Simulation summary

SiO2 with incorporated nitrogen on Si(001), Si dangling bond (backed by three Si, a centre of the Pb family) near the interface, in the silicon, 1.0 Å away from interface 1 by TASK (remark: one site in one model; one charge is only metastable; the same calculation in HSE06 failed its lab check) -> energy of the +1/0 charge transition level above the valence-band maximum of silicon -0.37 eV
Si_2O≡Si• defect near the interface of the Al-doped HfO2/SiO2/Si(001) stack, interface 4 (lower Si(001) face in contact with SiO2), 0.5 Å into the Si by HISS (remark: one site in one model; one charge is only metastable; the same calculation in HSE06 failed its lab check) -> energy of the 0/-1 charge transition level above the valence-band maximum of silicon 1.49 eV